| formula | space group | system | theory | remark | result | observed |
|---|---|---|---|---|---|---|
| Na2 O6 Ru1 Sc1 | P4/mmm | P4/mmm atomic arrangement with 67% mixed pairs | r2SCAN | - | density of states within about 0.4 eV of the Fermi energy 0.344 states/eV per atom; spin polarisation near the Fermi level 59.13 %; highest spin moment of any atom 0.532 μB; relative energy vs. Fm-3m ordering 62.54 meV per atom | - |
| Mg2SnHg2S5 | R3m | at 8 GPa | PBEsol | - | density of states within about 0.2 eV of the Fermi energy 0.139 states/eV per atom | - |
| Al1 C1 Mo1 Nb1 | P-3m1 | - | PET-OMAD-S (machine-learned potential) | without LO-TO splitting | maximum zone-center phonon frequency (no LO-TO splitting) 667 cm^-1 | - |
| C1 O2 | Cmce | - | HSE06 | - | computed minimum vertical band gap 9.047 eV | - |
| Ag2 Ca2 Ga1 Sn3 | Cm | under an applied pressure of 0.5 GPa | SG4 | - | density of states within about 0.2 eV of the Fermi energy 0.396 states/eV per atom | - |
| Co1 Ir5 | Amm2 | moments aligned in the same direction | AM05 | - | density of states within about 0.4 eV of the Fermi energy 1.276 states/eV per atom; spin polarisation near the Fermi level 1.82 %; highest spin moment of any atom 1.104 μB | - |
| MgCdHg4Zn2Te8 | Cm | - | PBEsol+D3(BJ) | doubtful: it includes the strain energy of another functional's geometry | formation energy -0.15 eV per atom | - |
| As1 Bi1 P4 Sc6 | C2/m | - | MACE-MPA-0 (machine-learned potential) | - | average volume per atom 20.4 Å3/atom | - |
| Ba3 Hf1 Mn2 O9 | P-3m1 | - | DD-r²SCANH | - | computed energy gap 2.65 eV | - |
| orthorhombic tridymite (SiO2) | C2221 | [001], [100] shear strain component = +1.8% | HSE06 | - | computed energy gap 7.40 eV | unstrained SiO2 (amorphous, fused silica): band gap = 8.9 eV |
| VNi2Te6 | C2/m | - | vdW-DF2 | - | magnetic moment per atom 0.21 μB per atom | - |
| Nb7 Ru1 | Im-3m | ε_[001] = +3%, uniaxial | r2SCAN | - | density of states within about 0.2 eV of the Fermi energy 1.049 states/eV per atom; E_strain 9.158 meV per atom; stress along the uniaxial loading direction (positive for tension) 6.033 GPa | - |